First-principles data

the reaction RuCl4(g) + 2/3 Al(CH3)3(g) → Ru(s) + 2/3 AlCl3(g) + 2 CH3Cl(g) by r2SCAN+rVV10//rev-vdW-DF2 (remark: this method missed its lab check, putting depositions too far uphill) -> electronic reaction energy -3.51 eV, reaction free energy with each gas at 1 bar (200 °C) -3.85 eV, reaction free energy with each gas at 1 bar (300 °C) -3.93 eV, reaction free energy with each gas at 1 bar (400 °C) -4.00 eV
diamond cubic Si (space group Fd-3m), vacancy of Si next to interstitial Li, charge +1, spin 1, about Cs symmetry, nucleus: Si with 3 Si at 2.35 to 2.36 Å, 3.97 Å from the atom with the most spin by HSE06 hybrid DFT -> net spin on the atom (in its Voronoi cell) -0.162 electrons, net s spin on the atom (in its PAW sphere) -0.005 electrons, net p spin on the atom (in its PAW sphere) -0.061 electrons, net d spin on the atom (in its PAW sphere) 0.002 electrons
amorphous HfO2 with 6.7 OH per nm², reaction Hf(NMe2)4 → HfC8H24N4(H)* (in which the surface's O-H bond parts, with what it took from the surface in brackets; Hf(NMe2)4 = tetrakis(dimethylamido)hafnium) at a full inhibitor layer of (diethylamino)trimethylsilane (bound by SiMe3(NEt2) + H* → SiC3H9* + C4H11N; 2.5 per nm²), 1.19 nm² cell, gas at 10 Pa by transition-state theory on ωB97M-V//r2SCAN+rVV10 (remark: not checked against measurements; one patch of a glass that a learned potential made; with estimated vibrations) -> Arrhenius activation energy of the reaction from the adsorbed state (250 °C) 0.36 eV, log10 of the rate constant of the reaction from the adsorbed state in s⁻¹ (250 °C) 7.5, log10 of the forward rate per site in s⁻¹, ignoring the reverse reaction (250 °C) -1.1
amorphous InGaZnO4 of low density (4.75 g/cm³), Zn atom (neighbours O at 1.96, 1.97, 1.99 and 2.02 Å; nearest metal In at 2.96 Å; 2.57 Å from the defect) at interstitial H (charge +1; as a hydroxyl; nearest metals Zn at 2.6 Å, Zn at 2.6 Å and In at 3.1 Å) by HSE06 on r2SCAN geometries (remark: such values missed their lab check; a learned potential made the glass; the sign means little, as η is near 1) -> quadrupole coupling C_Q of ⁶⁷Zn -9.7 MHz, field-gradient asymmetry η 0.94
alpha-quartz silicon dioxide (space group P3₂21), Si-site B next to an O vacancy defect, most stable configuration of each charge state by HSE06 hybrid DFT (remark: the supercell may bias an open shell's anisotropy; not checked against measurements) -> slope of the formation energy with tensile biaxial strain in the (001) plane (charge 0) 38 meV/%, slope of the formation energy with tensile strain under uniaxial stress along [100] (charge 0, minimum over orientations) 5 meV/%, slope of the formation energy with tensile strain under uniaxial stress along [100] (charge 0, maximum over orientations) 38 meV/%
hydroxylated α-Al2O3(0001), with 15.3 bridging OH per nm², band of the O-H stretch of OH bonded to two Al (one mode per cell) at the reacting site before the step O-H* + O-MoF5* → (O)2MoF4* + HF (earlier: MoF6 binds at O-H and loses F as HF), 1.4 nm² cell by DFT (PBEsol) (remark: such values missed their lab check in r2SCAN+rVV10) -> harmonic wavenumber 3756 cm-1
a-In–Ga–Zn–O with cation ratio In:Ga:Zn = 1:3:2, Ga atom (bonded to 4 O; 3.12 Å from the defect) at an O vacancy holding one H (charge +1; as H on metal; the missing O was bonded to 1 In and 2 Ga; nearest metals Ga at 1.8 Å, In at 2.1 Å, Ga at 2.8 Å, Ga at 3.2 Å and Ga at 3.2 Å) by LAK on r2SCAN geometries (remark: such values missed their lab check; a learned potential made the glass) -> quadrupole coupling C_Q of ⁷¹Ga 17.3 MHz
elementary step RuCl(CO)₃* → Ru(CO)₃* + Cl* on the Ru/Si-terminated (110) surface of RuSi in the CsCl structure type by optB88-vdW//rev-vdW-DF2 (remark: this method puts whole depositions too far uphill) -> reaction energy (each species adsorbed separately) 0.10 eV